Q: What does HSE06-D3(BJ)//r²SCAN+rVV10 with a ωB97M-V cluster correction give for the etch step (*Ge)(*GeH)GeF2 + HF(g) + H2O(g) → (*GeH)GeF3 + *GeH + H2O(g) (HF breaking the Ge-Ge back bond, with H2O as the proton's relay; once the site has reacted with 1 HF) on (110) surface of germanium with every outermost atom terminated by a single hydrogen atom (simulation cell of 1.36 nm²) (remark: not checked against measurements)?
A: The E_coads (both molecules before reaction, negative when bound) is -0.83 eV.

Q: What does harmonic transition-state theory on rev-vdW-DF2 give for the reaction Ir(Me-amd)(CO)2* → Ir(Me-amd)(CO)* + CO* on Ir(111) precovered with 6.2 CH3 per nm² (1.61 nm² cell, Me-amd: N,N'-dimethylacetamidinate) (remark: this method missed its lab check on clean surfaces' barriers; may be too fast, as any rise to the separated fragments isn't counted)?
A: The log10 k_fwd (s⁻¹) at 200 °C is 10.0, the log10 k_fwd (s⁻¹) at 300 °C is 10.7, the log10 k_fwd (s⁻¹) at 400 °C is 11.1 and the log10 of the reactive sticking coefficient at 300 °C, neglecting site blocking by the layer is 0.0.

Task: estimate the HISS result for vanadium substituting for La in hexagonal lanthanum oxide (total magnetic moment 3 μB for q = -1 and 4 μB for q = -2, metastable configuration at q = -1) (remark: it has rearranged away from the named sites; the host also self-traps holes; such values missed their lab check).
Answer: 0 K emission peak width (FWHM) for capture of a VBM hole by the -2 charge state 0.52 eV

Q: What does r²SCAN+rVV10 give for the reaction O-SnBr3* + H2O → O-SnBr2(OH)* + HBr (co-reactant's ligand exchange; following O-H* + SnBr4 → O-SnBr3* + HBr; the grafted Sn is bonded to one O and one OH of the surface) on hydroxylated bixbyite In2O3(111) with 3.4×10¹⁴ cm⁻² bridging OH groups (A = 1.78 nm² per surface cell) (remark: this method missed its lab check on barriers; a higher saddle may lie on the way; a lower path may exist; the barrier may be largely the molecule's release from another site)?
A: The forward reaction barrier from the adsorbed state is 1.53 eV, the ETS − E(separated reactants) is 0.42 eV, the Eb,rev referenced to the adsorbed products is 0.08 eV and the effective energy barrier including the desorption step (largest climb from any state to any later state) is 1.80 eV.

Q: What does HISS give for an S vacancy near the interface of amorphous HfO2 on monolayer MoS2 (interface 1, 1.5 Å into the single-layer MoS2, bonded to 3 Mo) (remark: one site in one model; a nearby site is lower; a lower state of another sort isn't counted; a broken-symmetry spin state; the same calculation in HSE06 missed its lab check)?
A: The defect level (0/-1) above the valence band edge of monolayer MoS2 is 1.18 eV and the defect level (-1/-2) above the valence band edge of monolayer MoS2 is 1.91 eV.

Q: What does r²SCAN ΔSCF on r²SCAN+rVV10 geometries give for a surface Zn atom (bonded to 3 O, and to N of the adsorbate; 0.1 Å above the adsorbate-free surface's top heavy atom; one of 2 alike) beside the adsorbed product of the step SiH(NMe2)3 → SiH(NMe2)2* + NMe2* on pristine (10-10)-oriented slab of wurtzite-phase ZnO (areal coverage of 0.75 per square nanometer) (remark: its lab check passed, but had no case like this; its calibration, in a metal, may not carry over; the product may have lower forms)?
A: The EB(Zn 2p3/2) (adsorbate-free surface E_vac = 0, calibrated to one experimental line) is 1025.94 eV.

Q: What does HSE06 ΔSCF on r²SCAN geometries give for an Y–F defect pair (Y_Hf–F_i) in monoclinic hafnium oxide (charge -2, atom: O with 2 Hf at 2.00 to 2.08 Å, 1 Y at 2.25 Å, 1 F at 2.32 Å and 1 O at 2.42 Å, 2.2 Å from the defect) (remark: such values missed their lab check)?
A: The O 1s XPS chemical shift vs. the equivalent site in the defect-free crystal is -1.12 eV and the O 1s core-level shift with respect to the site-averaged pristine bulk value is -1.38 eV.

Q: What does r²SCAN+rVV10 give for one Ar atom in amorphous SiOₓ with x = 1.5 (modelled as Si44O66) (at one cell's lowest site, centred 3.36 Å from the nearest atom of the undisturbed glass, closest contact Ar to O 3.38 Å) (remark: not checked against measurements; the glass is a bond-switching model)?
A: The E_sol (vs. free gas, < 0 if bound) is -0.31 eV and the E_sol(with ZPE) − E_sol(without ZPE) is 0.01 eV.